Calculated properties

Within r2SCAN+rVV10, AlRhS3 (space group P21/m) is found to have a density of 4.32 g/cm³ and a cohesive energy of 4.64 eV/atom.
Within r²SCAN, ErZrSbO5 (space group P21/c, no. 14) is found to have a density of 6.92 g/cm³ and an energy above competing phases of 23 meV/atom.
Within r2SCAN+rVV10, NaCu2Se2 (space group I4/mmm, no. 139) is found to have a density of 5.37 g/cm³, an energy above competing phases of 24 meV/atom, a cohesive energy of 3.49 eV/atom and a states at Fermi level of 0.47 per eV per atom.
Mn3WO6 (space group R-3, no. 148) was studied in r2SCAN+U, where its density equals 6.18 g/cm³.
Al2O3 (space group Cmc21, no. 36) was studied in r²SCAN, where its density equals 2.58 g/cm³, its energy above competing phases equals 98 meV/atom and its cohesive energy equals 6.35 eV/atom. Measurements on Al2O3 (phase not stated) find a density of 3.96 g/cm³ (298 K, fiber) and a cohesive energy of 3060 kJ/mol (enthalpy of atomization).
Within r2SCAN+rVV10, BiSb2Se5 (space group C2/m) is found to have a density of 6.30 g/cm³, an energy above competing phases of 29 meV/atom and a cohesive energy of 2.99 eV/atom.
Within r2SCAN+rVV10, YPSe3 (space group P21, no. 4) is found to have a density of 4.54 g/cm³, an energy above competing phases of 66 meV/atom and a cohesive energy of 4.29 eV/atom.
Within r²SCAN, Al2ZrN3 (space group P3m1, no. 156) is found to have a density of 4.70 g/cm³, an energy above competing phases of 30 meV/atom, a cohesive energy of 6.25 eV/atom and a states at Fermi level of 0.05 per eV per atom.
NaMn4FeW2O12 (space group P1, no. 1) was studied in r2SCAN+U, where its density equals 6.24 g/cm³ and its energy above competing phases equals 38 meV/atom.
Within r²SCAN, MnVWTe6 (space group P3m1) is found to have a density of 7.01 g/cm³, an energy above competing phases of 78 meV/atom, a cohesive energy of 3.55 eV/atom and a states at Fermi level of 0.16 per eV per atom.
Within r²SCAN, K3Na3Ba2Sr4Ir18Ge18 (space group Cmm2, no. 35) is found to have a density of 9.27 g/cm³, an energy above competing phases of 22 meV/atom, a cohesive energy of 5.06 eV/atom and a states at Fermi level of 0.24 per eV per atom.
Within r²SCAN, ReCoCu2AuGe (space group Pmma, no. 51) is found to have a density of 12.96 g/cm³, an energy above competing phases of 104 meV/atom, a cohesive energy of 4.51 eV/atom and a states at Fermi level of 0.46 per eV per atom.
MnTiVO4 (space group Imma) was studied in r2SCAN+U, where its density equals 4.59 g/cm³, its energy above competing phases equals 5 meV/atom and its states at Fermi level equals 0.18 per eV per atom.
ZrV2O5 (space group P21/c) was studied in r2SCAN+U, where its density equals 5.25 g/cm³ and its energy above competing phases equals 27 meV/atom.
NbRuS4 (space group Pnma, no. 62) was studied in r2SCAN+rVV10, where its density equals 5.18 g/cm³, its energy above competing phases equals 191 meV/atom, its cohesive energy equals 5.09 eV/atom and its states at Fermi level equals 0.56 per eV per atom.
InTaN (space group Pmm2, no. 25) was studied in r²SCAN, where its density equals 10.92 g/cm³, its cohesive energy equals 5.90 eV/atom and its states at Fermi level equals 0.18 per eV per atom.